Calculated properties

Compound	Case	Theory	Remark	Isotropic HFCC of ²⁹Si [MHz]	²⁹Si anisotropic hyperfine parameter b (with A∥ = a + 2b) [MHz]
diamond cubic Si	$\mathrm{Co_{i}}$-$\mathrm{Ga_{Si}}$ associate, charge 0, spin 1, about C3v symmetry, nucleus: Si with 4 Si at 2.35 to 2.36 Å, 4.49 Å from the atom with the most spin, mean of 6 alike	PBEsol on HSE06 geometries	the isotropic part lacks core polarization	-5.17	-1.12
4H-SiC	$\mathrm{F_{C}}$-$\mathrm{C_{Si}}$ associate, 4H polytype, charge +2, spin 1/2, on the hexagonal site of Si and the quasi-cubic site of C, about Cs symmetry, nucleus: Si with 4 C at 1.89 to 1.97 Å, 3.16 Å from the atom with the most spin	r2SCAN on HSE06 geometries	the isotropic part lacks core polarization	-128	-5.17
β-Si$_{3}$N$_{4}$	point defect $\mathrm{Tc_{Si}}$, charge 0, spin 1/2, about Cs symmetry, nucleus: Si with 4 N at 1.71 to 1.75 Å, 3.01 Å from the atom with the most spin, mean of 2 alike	DD-PBE0 on HSE06 geometries	the isotropic part lacks core polarization	1.83	-0.68